Computed values

When NbZr3Ti2N6 in P-3m1 is calculated with PBEsol, the bulk elastic modulus is 283 GPa.